1. Ru(EtCp)2 adsorbed on bare rutile TiO2(110), coverage 0.87 per nm², intact: HSE06-D3//r2SCAN+rVV10 (remark: not checked against measurements; depends on the slab's thickness) adsorption energy (negative if bound) -1.43 eV